Computed values

According to PET-MAD-S 1.6 (machine-learned potential), Ti5Al intermetallic [Cmmm] (-0.8% (001) biaxial strain) has an E(ε) − E(0) of 0.930 meV atom⁻¹ and an average in-plane stress (σxx + σyy)/2 (tensile > 0) of -1.046 GPa. At the MACE-MPA-0 (machine-learned potential) level, Ta2Cr intermetallic [I4/mmm] shows a bulk modulus K of 245 GPa. According to r²SCAN, Si5S6 [C2/m] (+0.8% uniaxial strain along [100]) has a volume per atom of 18.3 A^3/atom. At the MS-PBEl level, vanadium tungsten boride (VWB4) [Pmmm] (+2% uniaxial deformation along [100]) shows a theoretical energy gap of 0.00 eV. According to r²SCAN+rVV10, Zr3S5Se [R3] has an enthalpy of formation of -1.81 eV/atom. At the mBJ level, Al4PAsSb2 [Cm] (remark: doubtful) shows a hole conductivity effective mass (directional harmonic mean) of 0.292 m_e. At the r²SCAN level, Ag5In2Sn2 intermetallic [P-3m1] (at a pressure of 0.5 GPa) shows a volume per atom of 21.1 A^3/atom. At the PET-OMAD-S (machine-learned potential) level, KAsSn2O6 [Amm2] (at 6 GPa) shows a volume per atom of 12.9 A^3/atom.